Calculated properties

Task: estimate the B2GP-PLYP-D3(BJ)//ωB97X-D3(BJ) result for the gas-phase dissociative ionization e⁻ + Fe(CO)2(NO)2 → Fe(CO)(NO)2 + CO⁺ + 2 e⁻ (remark: not checked against measurements).
Answer: thermodynamic threshold energy at 0 K 15.02 eV

Task: estimate the ωB97M-V//ωB97X-D3(BJ) result for the gas-phase dissociation Sn(OtBu)4⁻ → Sn(OtBu)3⁻ + OtBu (remark: not checked against measurements).
Answer: D(0 K) 1.34 eV

Q: What does PBE0-D3(BJ) on r2SCAN+rVV10 geometries give for the reaction Si-Si + H2O → Si-OH + H-Si of one molecule with one Si-Si bond in a-SiC:H with 42 at.% H (modeled as Si₄₀C₄₄H₆₀) (mean value for 3 representative bonds) (remark: barely checked against measurements; the glass is a bond-switching model; probably about 0.2 eV too low, to judge by coupled cluster on molecules; many such bonds gave no path)?
A: The TS energy (relative to the isolated molecule and bare glass) is 2.68 eV and the E_TS − E(lowest state of the molecule beside the bond) is 2.92 eV.

Experiment gives LaCu2Si2 (I4/mmm) a = 4.152, c = 9.932 Å (ThCr2Si2 type, powder, 300 K, X-ray diffraction).
Task: estimate the r2SCAN result for LaCu₂Si₂ (space group I4/mmm, No. 139).
Answer: cell length a 4.151 Å and unit-cell edge length c 9.886 Å

Task: estimate the r2SCAN + T-matrix and Boltzmann transport result for a substitutional Sb dopant in diamond (carbon) (+1 charge state, excluding phonon scattering by free carriers) (remark: this method missed its lab check on dopants that give free carriers).
Answer: critical defect density n_c for a 10% loss of lattice thermal conductivity (LTC) at 300 K 1.1e+18 per cm³ and critical defect density n_c for a 50% loss of lattice thermal conductivity (LTC) at 300 K 1.7e+19 per cm³

Task: estimate the r2SCAN+rVV10 result for HfCl4 adsorbed on a full inhibitor layer of HCOOH (bound by HCOOH + OH* → CHO2* + H2O; 4.1 per nm²) on a-SiO₂ slab with 4.1 surface OH per nm² (cell footprint 1.45 nm²) (remark: not checked against measurements; one patch of a glass that a learned potential made; the slab has a lower form).
Answer: molecular E_ads, negative for exothermic adsorption -1.29 eV

Q: What does HSE06 on r2SCAN+rVV10 geometries give for polar orthorhombic (Pca21) Hf0.5Zr0.5O2 with Y on 6.25% of the cation sites, Ce on 3.12% of the cation sites and compensating vacancies on 1.56% of the O sites (stress-free, one quasi-random Zr15Hf14Y2CeO63 cell, uniform polarization reversal with oxygen crossing the cation planes, through Pbcm) (remark: not checked against measurements)?
A: The energy barrier to polarisation reversal, ΔE_b is 172.0 meV per formula unit.

Q: What does PBE0-D3(BJ) give for gaseous BCl(NH2)2?
A: The magnitude of the dipole moment is 2.80 D, the orbital energy of the HOMO is -7.41 eV, the theoretical HOMO–LUMO gap is 7.02 eV, the zero-point vibrational energy is 155.7 kJ mol⁻¹, the S° at T = 298 K is 296 J/(mol K) and the strongest IR band position (harmonic) is 1629 cm^-1.

Q: What does HSE06 ΔSCF on r2SCAN+rVV10 geometries give for a surface Hf atom (bonded to 6 O, and to O of the adsorbate; 1.8 Å below the adsorbate-free surface's top heavy atom) beside intact adsorbed CF3COOH on hydroxyl-covered monoclinic HfO₂(-111) with OH densities of 2.3 nm⁻² (terminal) and 2.3 nm⁻² (bridging) (surface coverage 0.76 nm⁻²) (remark: its lab check passed, but had no case like this; its calibration, in a metal, may not carry over; at best metastable, as a reacted form is lower; a bond of the surface opens; less sure for a transition metal in a compound)?
A: The E_B(Hf 4f7/2) (adsorbate-free surface E_vac = 0, calibrated to one experimental line) is 21.53 eV.

Task: estimate the r2SCAN+rVV10 result for the reaction SiCl2(g) + Cl* → SiCl3* (insertion in a surface bond) at a surface Si atom that is rebonded to a step on Cl-terminated Si(001)-(2×1) stepped surface whose SB step edges are rebonded (cell cross-section 4.73 nm² parallel to the surface).
Answer: bond distance of the new Si-Si bond in the product state 2.34 Å and product-state bond length of the newly formed Si–Cl bond 2.03 Å

Task: estimate the DD-r2SCAN result for a native Si interstitial in zinc-blende Si₀.₅Ge₀.₅ (ordered alloy, total magnetic moment 1 μB for q = +1 and 0 μB for q = 0) (remark: one charge is never the lowest (negative U); such values missed their lab check).
Answer: relaxation energy in charge state +1, from the equilibrium geometry of charge state 0 0.29 eV and relaxation energy in charge state 0, from the equilibrium geometry of charge state +1 0.39 eV

Task: estimate the HSE06 result for an O vacancy in amorphous In-Ga oxide (In:Ga = 1:2) (mean over 6 sites with 3 Ga around the O site) (remark: a learned potential made the glass; not checked against measurements; the RPA puts such levels lower in energy; some of its traps are shallow in r2SCAN, and may ionise in a larger cell).
Answer: (0/+2) defect level below the bottom of the conduction band -0.08 eV, CTL (+2/0) depth from the CBM, including any downhill hop at each charge -0.19 eV and thermodynamic +2/0 transition level measured down from the CBM, both charges on a single site -0.01 eV